At the vdW-DF-C09 level, the (001) surface of monoclinic NiFe intermetallic (C2/m) (8.5 Å thick film) shows a DOS within ~0.2 eV of E_F of 0.896 states/eV per atom, a spin polarization near the Fermi level of -61.06 % and a largest local magnetic moment (spin contribution) of 2.950 μB.
According to PET-MAD-S 1.6 (machine-learned potential), PtAgCu2 (Pmm2) has a lowest zone-centre optic mode frequency (negative when imaginary) of 87.99 1/cm.
At the SCAN level, a (11-20)-oriented rhombohedral CdN2Si surface (R3m) (9.5 Å thick film) shows an ionization potential of 5.15 eV.
According to DFT (PBE), Hf3ZrN4 (Cmmm) has a DOS within ~0.4 eV of E_F of 0.307 states/eV per atom.
According to r2SCAN meta-GGA, a (0001)-cut slab of HfSn2 intermetallic (thickness ≈ 13 Å, In substituted for the outermost Sn) has a DOS within ~0.2 eV of E_F of 0.585 states/eV per atom.
At the PET-OMat-S (machine-learned potential) level, the (111) surface of cubic Co3Fe intermetallic (Pm-3m) (4.0 Å thick film) shows an E_surf of 2.14 J m⁻².
According to PET-OMAD-S (machine-learned potential), a neutral Cu-on-In antisite in Ag3Cu2In (P-6m2) (24-atom cell, from the pure elements) has an E_form of -0.48 eV.
According to DFT (PBE), Ta substituting for W in WReO6 (Fm-3m) (1 in 4) (remark: doubtful) has a DOS within ~0.4 eV of E_F of 0.142 states/eV per atom.
At the HSE03 level, a (100)-oriented monoclinic Al6As2P3Sb surface (C2) (18.0 Å thick film) shows a theoretical E_g of 1.25 eV.
At the MACE-MPA-0+D3(BJ) (machine-learned potential) level, a neutral Se-on-Sn antisite (site 2 of 4) in Sn4S5Se3 (P3m1) (36-atom cell, from the pure elements) shows an E_form of 1.87 eV.
At the PET-OMAD-S+D3(BJ) (machine-learned potential) level, a sheet of ScBiSb2Te6 (Cm) (3 layers) shows a cleaving energy of 0.75 J m⁻².
At the DFT-LDA level, a sheet of α-SnS (Pnma) (1 layer) shows an ionization potential of 4.81 eV. Experimentally, SnS (Pnma) has an ionisation energy of 4.71 eV (single crystal, 300 K, XPS).